First-principles data

With DFT-PBE, we obtain for a (112̄0)-cut slab of Al (thickness ≈ 10 Å, W substituted for the outermost Al) an average nearest-neighbor distance ⟨dNN⟩ of 2.613 Å, an out-of-plane distance between the outermost atoms of 7.936 Å and a distance from a substituent to the closest unsubstituted atom of the slab of 2.571 Å.
With DFT-PBEsol, we obtain for the (001) face of B20 CoSi (6.6 Å thick layer) an average nearest-neighbor distance ⟨dNN⟩ of 2.283 Å, a vertical distance between the film's topmost and bottommost nuclei of 5.059 Å and a shortest interatomic distance of 2.264 Å.
With DFT-PBEsol, we obtain for the (112̄0) face of PdAuSn₂ (No. 164) (8.3 Å thick layer) an average nearest-neighbor distance ⟨dNN⟩ of 2.700 Å, a vertical distance between the film's topmost and bottommost nuclei of 6.206 Å and a shortest interatomic distance of 2.638 Å.
Calculations on the (112̄0) face of Ti₂OS₂ (No. 187) (5.0 Å thick layer) with DFT-PBEsol yield an average nearest-neighbor distance ⟨dNN⟩ of 2.136 Å, a vertical distance between the film's topmost and bottommost nuclei of 3.688 Å and a shortest interatomic distance of 1.804 Å.
With DFT-PBE, we obtain for the (010) face of SiC (No. 8) (4.2 Å thick layer) an average nearest-neighbor distance ⟨dNN⟩ of 1.683 Å, a vertical distance between the film's topmost and bottommost nuclei of 2.986 Å and a shortest interatomic distance of 1.410 Å.
With r2SCAN+D3(BJ), we obtain for a sheet of TiSnSSe3 (Pm) (1 layer) an average nearest-neighbor distance ⟨dNN⟩ of 2.532 Å, an out-of-plane distance between the outermost atoms of 3.120 Å, a lattice parameter along the a axis of 3.597 Å and a b-axis lattice constant of 6.483 Å.
Calculations on the (100) surface of Be3Ni (I4/mmm) (6.3 Å film) with DFT-PBEsol yield an average nearest-neighbor distance ⟨dNN⟩ of 2.166 Å, a vertical distance between the film's topmost and bottommost nuclei of 4.617 Å and a shortest interatomic distance of 2.148 Å.
Calculations on the (010) surface of HfTiSi4 (Amm2) (3.6 Å film) with DFT-PBEsol yield an average nearest-neighbor distance ⟨dNN⟩ of 2.493 Å, a vertical distance between the film's topmost and bottommost nuclei of 3.258 Å and a shortest interatomic distance of 2.406 Å.
With DFT-PBEsol, we obtain for the (110) face of ordered Ba₀.₅Ca₀.₅ (No. 221) (19.6 Å thick layer) an average nearest-neighbor distance ⟨dNN⟩ of 3.932 Å, a vertical distance between the film's topmost and bottommost nuclei of 16.58 Å and a shortest interatomic distance of 3.858 Å.
With DFT-PBEsol, we obtain for the (110) face of Fe₂PtPd (No. 47) (4.3 Å thick layer) an average nearest-neighbor distance ⟨dNN⟩ of 2.505 Å, a vertical distance between the film's topmost and bottommost nuclei of 2.284 Å and a shortest interatomic distance of 2.459 Å.
Calculations on the (100) face of Ni₂AlSb (No. 31) (3.9 Å thick layer) with DFT-PBE yield an average nearest-neighbor distance ⟨dNN⟩ of 2.401 Å, a vertical distance between the film's topmost and bottommost nuclei of 2.660 Å and a shortest interatomic distance of 2.345 Å.
Calculations on the (10-11) surface of α-MoB2 (P6/mmm) (8.2 Å film) with DFT-r2SCAN yield an average nearest-neighbor distance ⟨dNN⟩ of 1.892 Å, a vertical distance between the film's topmost and bottommost nuclei of 6.782 Å and a shortest interatomic distance of 1.641 Å.